First-principles data

compound  system  functional  remark  E_elec(products) − E_elec(reactants) [eV]  Gibbs free energy of reaction at 200 °C and 1 bar partial pressure of each gas [eV]  Gibbs free energy of reaction at 300 °C and 1 bar partial pressure of each gas [eV]  Gibbs free energy of reaction at 400 °C and 1 bar partial pressure of each gas [eV]
the reaction Ti(N(CH3)2)4(g) + 2 SiH2Cl2(g) → TiSi2(s) + 4 CH3NCH2(g) + 2 H2(g) + 4 HCl(g)  -  RPBE//rev-vdW-DF2  this method missed its lab check, putting depositions too far uphill  6.83  1.62  0.68  -0.25
the reaction 5 PtSi(s) + Pt(PF3)4(g) → 2 Pt2Si(s) + 2 PtP2(s) + 3 SiF4(g)  -  RPBE//rev-vdW-DF2  this method missed its lab check, putting depositions too far uphill  -9.52  -10.53  -10.71  -10.89
reaction 9 Cu(P(CH3)3)Cp(g) + 13 Al(CH3)3(g) → Cu9Al4(s) + 9 AlCp(g) + 9 P(CH3)3(g) + 39 CH3(g)  -  optB88-vdW//rev-vdW-DF2  this method missed its lab check, putting depositions too far uphill  69.79  44.14  39.63  35.19
reaction Ir(C2H4)2(acac)(g) + 47/4 O2(g) → Ir(s) + 9 CO2(g) + 15/2 H2O(g)  acac: acetylacetonate  RPBE//rev-vdW-DF2  this method missed its lab check, putting depositions too far uphill  -48.98  -51.00  -51.46  -51.93
the reaction 3 MoCl4(g) + 1/2 Si2Cl6(g) + 15/2 H2(g) → Mo3Si(s) + 15 HCl(g)  -  r2SCAN+rVV10//rev-vdW-DF2  this method missed its lab check, putting depositions too far uphill  3.41  0.98  0.47  -0.04
reaction Ru(acac)2(CO)2(g) + 6 NH3(g) → Ru(s) + 6 HCN(g) + 6 CO(g) + 13 H2(g)  acac: acetylacetonate  r2SCAN+rVV10//rev-vdW-DF2  this method missed its lab check, putting depositions too far uphill  23.74  8.45  5.97  3.47
reaction Ta(CH₃)₃Cl₂(g) + 3 Al(CH₃)₃(g) → Al₃Ta(s) + 5 C₂H₆(g) + 2 CH₃Cl(g)  -  rev-vdW-DF2  this method missed its lab check, putting depositions too far uphill  -2.91  -2.99  -3.08  -3.16
the reaction Mo((CH3)3CN)2(N(CH3)2)2(g) + 6 HCHO(g) → Mo(s) + 4 C2H2(g) + 4 HCN(g) + 6 CO(g) + 15 H2(g)  -  r2SCAN+rVV10//rev-vdW-DF2  this method missed its lab check, putting depositions too far uphill  24.75  6.79  3.80  0.77